We ran HISS on Mo on Ti's site in rutile TiO2 (space group P42/mnm) (net spin 2 μB at charge 0 and 3 μB at charge -1, in a metastable form at charge 0) (remark: the carrier changes its orbital on the way; depends on the cell's size; the host also self-traps holes; from an extrapolated curve; such barriers missed their lab check, and real ones can be far lower) and found that its classical hole capture barrier at charge -1 from the configuration coordinate diagram is 1.48 eV.
When one impact of a neutral 35 eV Ar atom on Si3N4 (amorphous, with F and NH, rearranged) (incident along the normal, aimed at a point 0.1 Å from the middle of the widest gap between the top atoms, on a line that passes 0.24 Å from H 1.7 Å below the top and 0.37 Å from N 2.5 Å below the top, slab at 0 K, at the moment of the greatest force on the projectile) is calculated with r2SCAN molecular dynamics (remark: the slab is thin for this impact; one trajectory, not a mean; a learned potential made the glass), the depth z of the projectile (z = 0 at the topmost host atom, z > 0 below) is 1.25 Å.